Simulation summary

orthorhombic Sr3Co2O6 in Cmce, no. 64 / r2SCANh / r2SCANh band gap 2.13 eV / r²SCANh direct–fundamental gap difference 0.10 eV
cubic Co4Pd12S7 in I-43m, no. 217 / r2SCAN / bulk modulus B 128 GPa
trigonal V2ZnSn2 in P3m1, no. 156 / r2SCAN / maximum local magnetic moment 1.75 μ_B / volume magnetization μ0M 0.10 T / magnitude of the spin polarisation of the Fermi-level density of states 8 % / energy by which FM order is favored over the best competing order -86 meV per magnetic atom
monoclinic Cu2RuTe3 in Pm, no. 6 / r2SCAN+rVV10 / magnetic moment per atom 0.00 μ_B/atom
monoclinic ZrSn2Se6 in C2/m, no. 12 / r2SCAN+rVV10 / magnetic moment per atom 0.00 μ_B/atom
triclinic Sr2FeRuO6 (1-10) in P1, no. 1 / r2SCAN (remark: may be polar) / surface energy γ 1.26 J/m^2
rhombohedral Ti3Mo18Re6Se32 in R3, no. 146 / PBEsol / D_calc 7.70 g/cm3 / decomposition energy (negative if stable) 87 meV per atom / D(EF) 0.24 per eV per atom
hexagonal CuIrO2 in P63/mmc, no. 194 / r2SCAN / atomic volume 12.2 Å³ per atom